DFT results

We ran r2SCAN+rVV10 on the etch step (*NH)SiF(CH3)2 + HF(g) + H2O(g) → *NH2 + H2O(g) + SiF2(CH3)2(g) (HF breaking the last Si-N back bond, with H2O as the proton's relay) on low-cristobalite SiO$_2$(101) carrying 4.9 single silanol (≡Si–OH) sites per nm² (simulation box with 1.63 nm² in-plane area) and found that its change in outward dipole moment per cell after the reaction step and removal of any gaseous product, relative to the surface before the step is -0.26 e Å.

We ran r2SCAN+rVV10 on the etch step H2O2(g) → H2O (near the surface, with no covalent bond to it) + O (on the site's own Si and its neighbour Si), with the surface's Si-Si (the named bond) parted (the first reaction of H2O2 near the Si-Si chain bond of (*Si)(*SiH)2SiF) on Si(110):H (1 H per top Si) (simulation box with 1.25 nm² in-plane area) and found that its outward dipole moment of the cell at the TS relative to the unreacted surface is -0.07 e Å, its net charge on the reacting Si atom at the transition state from Hirshfeld population analysis is 0.20 e and its shift in the cell's outward dipole moment in the adsorbed-product state, referenced to the surface before the step is -0.19 e Å.